Computed values

Y₃InO (Pm3̄m); r2SCAN meta-GGA; shear modulus 51 GPa; Young's modulus 127 GPa
Sc2InS4 (C2/m); r2SCAN meta-GGA; density 3.48 g/cm³; energy above competing phases 61 meV/atom